| Formula | Theory | Remark | Energy of the substitutional Pd above the most stable state of Pd there [eV] | Energy of the pair of substitutional Pd and a vacancy on Au sites above the most stable state of Pd there [eV] |
|---|---|---|---|---|
| diffusion of Pd along the fcc Au Σ5 (310)[001] symmetric tilt GB | RPBE | the same calculation in r2SCAN missed its lab check | 0.00 | 0.14 |